When a lone Pd adatom at a square-microfaceted A step on Cu(111) is calculated with transition-state theory on RPBE with r2SCAN+rVV10's prefactor (remark: the same calculation in r2SCAN+rVV10 missed its lab check on barriers; only a scale, as the barrier is under 3 kT), the terrace hopping rate per path at 25 °C is 2.5e+11 s⁻¹, the terrace hopping rate per path at 100 °C is 3.8e+11 s⁻¹, the terrace hopping rate per path at 250 °C is 5.9e+11 s⁻¹ and the terrace hopping rate per path at 400 °C is 7.6e+11 s⁻¹.
We ran rev-vdW-DF2 on an ordered monolayer of the carboxylic acid C7HF5O2 (R-COOH → RCOO* + H*, R = pentafluorophenyl, H* on a surface anion) on bare (10-10) surface of GaN (packing density 2.43 molecules/nm², 2 per supercell) and found that its average number of bonds anchoring the adsorbate to the surface is 2 per molecule and its mean d(O_mol–Ga_surf) is 2.01 Å.
We ran r2SCAN on r2SCAN+rVV10 geometries on a free-standing (011) slab of polar orthorhombic (Pca21) Hf0.5Zr0.5O2 with 8 cation layers (c is the polar axis, cation planes alternate between Hf and Zr, in-plane strain -1.5% (biaxial), nothing adsorbed) (remark: not checked against measurements; it may have no barrier to the lower form; only metastable) and found that its E_vac at the face with positive polarisation charge referenced to E_vac at the face with negative polarisation charge is -2.04 eV.
When HfO2 in the polar orthorhombic (Pca2₁) phase with anion-site C (1.56%) and compensating vacancies on 1.56% of the O sites (mechanically free Hf32CO62 cell, single-domain switching, spacer layers turning polar and polar layers nonpolar) is calculated with GGA-PBEsol (remark: not checked against measurements; another path to the same state is lower), the ferroelectric switching barrier is 92.0 meV per formula unit.
We ran r²SCAN on vacancy-assisted indium migration in vanadium aluminium carbide (No. 194) (replacing aluminum, with an aluminum-site vacancy as its partner) (remark: not checked against measurements; activation energies built on it missed their lab check) and found that its barrier to migration parallel to the (001) plane is 0.83 eV and its maximum saddle-point energy of the dopant-moving jumps, with the lowest dopant–vacancy pair as zero is 0.64 eV.
We ran r²SCAN on Bi impurity in iridium (No. 225) (remark: this method missed its lab check on differences between solutes) and found that its equilibrium activation energy for diffusion by the vacancy mechanism, relative to its most stable site is 3.47 eV.
We ran HSE on fluorine substituting for carbon adjacent to vanadium substituting for silicon in 4H-carborundum (4H polytype, charge +2, spin 1, on the hexagonal site of C and the quasi-cubic site of Si, about C1 symmetry, nucleus: V with 3 C at 1.99 to 2.03 Å and 1 F at 2.06 Å, part of the defect and with the most spin) (remark: transition-metal guests' couplings missed their lab check; the orbital term is left out, and may be large) and found that its A(⁵¹V) principal value (smallest in magnitude) is -52.8 MHz, its A(⁵¹V) principal value (second largest in magnitude) is -80.8 MHz, its strongest principal component of the vanadium-51 hyperfine coupling is -108 MHz and its ⁵¹V isotropic HFCC (core polarisation only) is -235 MHz.
When the Ti_Al–O_Ni pair with O off-center in nickel monoaluminide (No. 221) (isostructural with CsCl, 108 sites per supercell, pair at 3.24 Å with a nominal site separation of 2.48 Å, coordination shells sharing no host atoms, 4 aluminum and 1 nickel atoms around the oxygen) is calculated with RPBE on rescaled r2SCAN geometries (remark: not checked against measurements; may include binding to the vacancy beside O), the binding energy of the complex (positive if association is favoured) is -0.157 eV.
We ran r²SCAN on antimony-doped rutile GeO2 (P42/mnm), 4.17% Ge-site substitution, 1.5×10²¹ cm⁻³ (without spin-orbit coupling, periodic arrangement of neutral dopant atoms, undoped bulk r2SCAN cell dimensions) (remark: the same calculation in HSE06 missed its lab check; the Fermi level is uncertain) and found that its Fermi level relative to the valence band maximum is 3.677 eV and its blue shift of the absorption edge is 1.460 eV.
We ran RPBE on r2SCAN geometries on osmium substituting for nitrogen in Ti2AlN (No. 194) (remark: not checked against measurements) and found that its defect formation energy of dissolved Os, chemical potentials set by bulk Os and N2 is 7.72 eV.
When V adatom on free-standing 1L 1H-WSe2 with one top-face Se atom exchanged for O is calculated with rev-vdW-DF2 on r2SCAN+rVV10 geometries (remark: the same calculation in r2SCAN+rVV10 missed its lab check; a lower state that displaces an atom of the sheet isn't counted), the E_bind at the most favourable binding site, free-atom reference, positive when bound is 2.34 eV and the relative energy of the deepest site (zero: adatom on pristine sheet) is -0.58 eV.
We ran r2SCAN+rVV10 on the etch step *HfF2 + HF(g) → *HfF2-F + H (on 1 O), where F is shared with Hf (HF splitting its H-F bond; once the site has reacted with 2 HF) on bare m-HfO2(001) surface (cell area 1.06 nm²) (remark: the saddle covers only a later part of the step; the saddle may be that of another motion; the surface is metastable, as it has a lower form) and found that its hafnium-fluorine distance in the transition-state geometry, for the bond that forms is 2.21 Å, its fluorine-hydrogen distance in the transition-state geometry, for the bond that breaks is 1.63 Å and its ω_imag at the TS, lower bound on its absolute value is 157 cm^-1.
When gold substituting for magnesium in ordered Mg0.5Zn0.5O (No. 26) (atomically ordered alloy, growth limit most favourable to defect formation, gold and magnesium chemical potentials of 0 and -4.85 eV, respectively, measured from the elements) is calculated with r2SCAN with HSE06 band edges (remark: not converged with the cell's size; the host itself is unstable; the chemical potentials are unsure; not checked against measurements), the charge-state +2 formation energy (E_F at the VB maximum) is 0.60 eV.
When SiF4 adsorbed on Si(111), with one Cl on each top Si atom (coverage 0.87 per nm², intact) is calculated with r2SCAN+rVV10 (remark: not checked against measurements), the energy of adsorption, negative when adsorption is favorable is -0.19 eV.
When Y on Al's site next to Zr on Al's site in alpha-Al2O3 (R-3c) (charge 0, spin 1/2, about C3 symmetry, nucleus: Zr with 6 O at 2.05 to 2.16 Å, part of the defect and with the most spin) is calculated with PBEsol on HSE06 geometries (remark: not checked against measurements), the quadrupole interaction constant eQV_zz/h for zirconium-91 is 2.38 MHz.
We ran HISS on Sb on Y's site in cubic Y2O3 (Ia-3) (on the Y site with 6 O neighbours at a mean 2.28 Å, net spin 0 μB at charge 0 and 1 μB at charge -1, in a metastable form at charge 0) (remark: one charge is never the lowest (negative U); the carrier changes its orbital on the way; one vibration describes it poorly; from an extrapolated curve; such barriers missed their lab check, and real ones can be far lower) and found that its classical barrier to electron trapping by the defect in charge state 0, from configuration-coordinate curves is 0.17 eV and its electron capture barrier from Marcus theory (initial charge state 0) is 0.11 eV.